We ran r2SCAN on Rh$_2$Pt [Immm] and found that its resistivity at 300 K is 7 μΩ cm.
When Ag$_3$BiTe$_4$ [I$\bar{4}$2m] is calculated with PET-OMAD-S (machine-learned potential), the shear modulus (Hill average) is 7.02 GPa, the Young's modulus (Hill average) is 19.98 GPa, the elastic constant C11 is 49.43 GPa, the elastic constant C12 is 39.75 GPa, the elastic constant C13 is 40.34 GPa and the elastic constant C33 is 48.57 GPa.
We ran PBEsol on CsRb$_2$Ir$_3$O$_6$ [Cm] and found that its lowest optical phonon at the zone centre (negative if imaginary) is 75.60 cm⁻¹.
When Nb$_4$N$_5$ [I4/m] (-0.8% isotropic strain within the (001) plane) is calculated with HSEsol, the density of states within about 0.2 eV of the Fermi level is 0.142 states/eV per atom, the energy relative to the unstrained cell is 3.064 meV/atom and the mean in-plane stress, positive in tension is -5.797 GPa.
We ran PBEsol on La$_3$O$_4$At [P4/mmm] and found that its elastic constant C33 is 64.53 GPa, its elastic constant C44 is 16.33 GPa, its Poisson's ratio (Hill average) is 0.274, its longitudinal speed of sound in a polycrystal is 3.777 km/s, its transverse speed of sound in a polycrystal is 2.108 km/s and its elastic Debye temperature is 254.6 K.
When WMnNiAl [F$\bar{4}$3m] is calculated with PET-OMat-S (machine-learned potential), the lowest optical phonon at the zone centre (negative if imaginary) is 172.6 cm⁻¹.
We ran PBEsol on Pt$_3$Cd$_2$Cu [P$\bar{3}$m1] and found that its resistivity times mean free path, ρλ (in the basal plane) is 7.323 10⁻¹⁶ Ω m², its resistivity times mean free path, ρλ (along c) is 11.29 10⁻¹⁶ Ω m², its Poisson's ratio (Hill average) is 0.370, its longitudinal speed of sound in a polycrystal is 4.053 km/s, its transverse speed of sound in a polycrystal is 1.841 km/s and its elastic Debye temperature is 247.4 K.
When HgPbF6 [R-3] is calculated with r2SCAN (remark: doubtful: two programs disagree under PBEsol), the lattice constant a is 5.296 Å and the lattice constant c is 15.80 Å.
We ran HISS on Zr$_2$SnS$_2$Se$_4$ [P3m1] (+1.2% uniaxial deformation along [11$\bar{2}$0]) and found that its computed band gap is 1.2 eV.
We ran PBEsol on PtSi [P4/nmm] and found that its lowest optical phonon at the zone centre (negative if imaginary) is 99.28 cm⁻¹.
When TiCo3Al2 [P4/mmm] is calculated with LDA, the net moment is 0.0 μB per atom.
When Nb3Se2 [R-3m] is calculated with HSE06 (remark: without LO-TO splitting), the top optical phonon is 297 cm⁻¹.